DFT results

Task: estimate the r2SCAN+D3(BJ) result for Ca4SO3 (Pm-3m) (remark: doubtful: it includes the strain energy of another functional's geometry).
Answer: CaS–CaO mixing energy (Fm$\bar{3}$m endmembers as reference) 269.5 meV per atom